surface-bound AlH(CH3)2F on aluminum-terminated RuAl(100)
functional: rev-vdW-DF2
remark: this method missed its lab check
formation energy referenced to solid Al and gas-phase CH4, HF and H2: -2.52 eV